{"formula": "ScY₃Sr₂O₈", "sg": "#31", "xc": "GGA-PBEsol", "E_form [eV atom⁻¹]": -3.4}
{"formula": "Zn₅HgTe₆", "sg": "#156", "xc": "r²SCAN", "E_form [eV atom⁻¹]": -0.5}
{"formula": "TiPdCuGa", "sg": "F-43m", "xc": "HSE06", "E_form [eV atom⁻¹]": -0.6}
{"formula": "Nb₂LuYO₈", "sg": "#5", "xc": "LDA", "E_form [eV atom⁻¹]": -3.5}
{"formula": "InCsTe₂", "sg": "#119", "xc": "SG4", "E_form [eV atom⁻¹]": -0.6}
{"formula": "LaAg2Al2", "sg": "I4/mmm", "xc": "SCAN+rVV10", "E_form [eV atom⁻¹]": -0.5}
{"formula": "AlIr₂HfCa", "sg": "#119", "xc": "r²SCAN", "E_form [eV atom⁻¹]": -0.8}
{"formula": "Hg₅S₂Se₂Te", "sg": "#160", "xc": "HSE06", "E_form [eV atom⁻¹]": -0.3}
{"formula": "InGa3N4", "sg": "P-4m2", "xc": "r²SCAN", "E_form [eV atom⁻¹]": -0.5}
{"formula": "In₂HgSrGe", "sg": "#107", "xc": "MS2", "remark": "doubtful: it includes the strain energy of another functional's geometry", "E_form [eV atom⁻¹]": -0.4}
{"formula": "PtMgLiP", "sg": "#216", "xc": "rev-vdW-DF2", "E_form [eV atom⁻¹]": -0.6}
{"formula": "trimanganese silicide", "sg": "#221", "xc": "SevenNet-0 (machine-learned potential)", "E_form [eV atom⁻¹]": -0.3, "measured": "Mn3Si (Fm-3m): formation enthalpy -114 kJ/mol (298 K)"}
{"formula": "ZnCuRhAu", "sg": "#216", "xc": "PET-OMat-S (machine-learned potential)", "E_form [eV atom⁻¹]": -0.2}
{"formula": "BaCaAuP", "sg": "F-43m", "xc": "GGA-PBEsol", "E_form [eV atom⁻¹]": -0.8}
{"formula": "In₂PdF₆", "sg": "#225", "xc": "SevenNet-l3i5 (machine-learned potential)", "E_form [eV atom⁻¹]": -1.6}
{"formula": "ordered InAs₀.₈Sb₀.₂", "sg": "#82", "xc": "r2SCAN+SOC", "E_form [eV atom⁻¹]": -0.4}